Calculated properties

bixbyite In2O3 (Ia-3), nearest-neighbor Ge(In)–N(O) pair, charge +1, spin 1/2, on the In site with 6 O at a mean 2.18 Å, about C1 symmetry, nucleus: In with 5 O at 2.14 to 2.22 Å and 1 N at 2.21 Å, 2.21 Å from the atom with the most spin; DD-PBE0 on HSE06 geometries (remark: this charge is never the stable one); e²Qq/h of ¹¹⁵In 132 MHz; local spin population from Voronoi analysis -0.005 electrons
monoclinic InGaZnO4 (indium gallium zinc oxide) (P2/m), nearest-neighbor Si(Ga)–Zn(Ga) pair, Ga and Zn ordered in rows, charge +1, spin 1/2, about C1 symmetry, nucleus: In with 6 O at 2.16 to 2.23 Å, 4.63 Å from the atom with the most spin; PBEsol on HSE06 geometries; e²Qq/h of ¹¹⁵In 179 MHz; local spin population from Voronoi analysis 0.000 electrons